Simulation summary

Formula; Symmetry; Case; Functional; Remark; Result
NiCu2; Fm-3m; (111) surface, 19.0 Å film; DFT-LDA; -; work function 5.38 eV
n = 2 Ruddlesden–Popper Sr3Ti2O7; -; Fe(Ti), 1-in-4 replacement; GGA-PBEsol; -; "lattice constant a 3.857 Å; lattice constant c 20.13 Å; mean distance from the doped site to its 6 nearest neighbours 1.893 Å; change in volume per atom -2.308 %"
CsCu2Br3; Cmcm; neutral V(Cs), cell size N_atoms = 24; r²SCAN+rVV10; -; "net spin moment of the cell 1 μB; largest spin moment on one atom 0.100 μB"
BiSbSe3; R3m; -; PET-OMAD-S+D3(BJ) (machine-learned potential); -; lowest optical phonon at the zone centre (negative if imaginary) 52.28 cm⁻¹
Zn5S3Se2; C2; -; GGA-PBEsol; -; calculated band gap 1.70 eV
Ti4AlSi4Ge3; C2; -; GGA-PBEsol; -; formation energy -0.55 eV/atom
thorium oxysulfide; P4/nmm; neutral Cu(i), 24-atom supercell, referenced to the pure elements; DFT-LDA; doubtful: it includes the strain energy of another functional's geometry; formation energy 1.35 eV
AgCu2Sn2; C2/m; -; GGA-PBEsol; -; "lattice constant a 8.753 Å; lattice constant b 3.333 Å; lattice constant c 6.858 Å; density 8.888 g/cm³; mean distance to the nearest neighbour 2.638 Å; β of the conventional cell 118.1 °"